Computed values

According to PBEsol + Boltzmann transport with a constant mean free path, Sr₃Ir₄Sn₄ in I-43m (geometry optimized at the r²SCAN level) (remark: the same calculation in r2SCAN missed its lab check; the mean Hall coefficient's sign depends on the scattering that is assumed) has an ordinary weak-field Hall coefficient at 295 K (negative if electron-like) of 1.50 ×10⁻¹⁰ m³/C.